Calculated properties

Crystal & Space group & Method & Remark & Energy relative to the composition-weighted average of ZnGeTe and ZnGeSe in their P3m1 forms [meV atom⁻¹] \\
\hline
ordered ZnGeTe0.25Se0.75 & #156 & DFT-LDA & doubtful: the cell and its end members may not have kept one structure & 10.17 \\